DFT results

SiGe₅O₁₂ [Cm], P = 6 GPa; HSE03; computed lowest direct band-gap energy E_dir: 5.488 eV
calcite-type NiCO₃, +1% uniaxial deformation along [11̄00]; r²SCAN (remark: not the ground state); net spin moment: 0.40 Bohr magnetons per atom
ordered VHfS₂.₅Se₁.₅ [Pm]; rev-vdW-DF2; computed electronic band gap: 0.00 eV
Ti₃GaN₂ (titanium gallium nitride) [P6₃/mmc], P = 7.5 GPa; GGA-PBEsol; DOS within ~0.4 eV of E_F: 0.457 states/eV per atom
Mn-Ir-Co-Al compound MnIrCoAl [P4/nmm], +2.4% uniaxial deformation along [001]; rVV10; elastic strain energy: 3.183 meV/atom; uniaxial normal stress (compression negative): 3.240 GPa
ordered Al₀.₂In₀.₄Ga₀.₄N [Immm]; SevenNet-0 (machine-learned potential) (remark: without LO-TO splitting); highest optical phonon frequency at Γ: 583 cm⁻¹
Pb₄HgTe₅ (lead mercury telluride) [I4/mmm]; GFN1-xTB (tight binding); single-crystal elastic constant C44: 14.55 GPa; Poisson's ratio from the Hill-averaged bulk and shear moduli: 0.285
Co-Ag-Cu compound Co₅AgCu [I4mm]; GGA-PBEsol; cell volume per atom: 11.5 Å3/atom
Al7P2AsSb4 [R3m]; GGA-PBEsol; m_h* (harmonic average over directions): 0.255 m0
C₁₈H₈N₄O₂ [C2/m], P = 1 GPa; vdW-DF3-opt2 (remark: doubtful); average electron effective mass: 1.25 m0
Zr₃Te₂ (zirconium telluride) [I4/mmm], (001) plane strained biaxially by -3%; MS-PBEl; DOS within ~0.2 eV of E_F: 0.536 states/eV per atom
Ge7Si [P-4m2], -2.4% biaxial strain in the (001) plane, other dimensions held; GLLB-SC; computed electronic band gap: 0.53 eV